1. cubic intermetallic LiGa2 (#225), lattice parameters set to AuGa2 values: PBE+SOC DOS near EF (about ±0.2 eV) 0.442 states/eV per atom, ⟨vF⟩ 10.93 10⁵ m/s
2. orthorhombic intermetallic RuCuAl2 (#67), uniaxial strain ε = +2.4% along [100]: MACE-MPA-0 (machine-learned potential) cell volume per atom 13.7 Å³/atom